DFT results

Formula & Symmetry & System & Theory & Result \\
\hline
BiSnSe3 & #11 & - & r2SCAN+rVV10 & mean distance from Se to its 6 nearest neighbours 3.147 Å \\
ordered Pd3Se0.5S0.5 & #38 & 1/1 superlattice & DFT (r2SCAN) & mean distance from Se to its 6 nearest neighbours 2.427 Å \\
Sn4Pb2S4TeSe & #8 & 1/1 superlattice & DFT (r2SCAN) & mean distance from Se to its 6 nearest neighbours 3.080 Å; mean distance from Te to its 6 nearest neighbours 3.143 Å \\
Sn2Bi2Te3Se3 & P-1 & 2 + 2 superlattice & r2SCAN+rVV10 & mean distance from Se to its 6 nearest neighbours 3.237 Å \\
Sc3BiSeS & Pmmn & 2 + 2 superlattice & DFT (r2SCAN) & mean distance from Se to its 6 nearest neighbours 2.817 Å \\
Pb4Ca2Te3Se3 & #47 & 1/1 superlattice & hybrid DFT (HSE06) & mean distance from Se to its 6 nearest neighbours 3.156 Å \\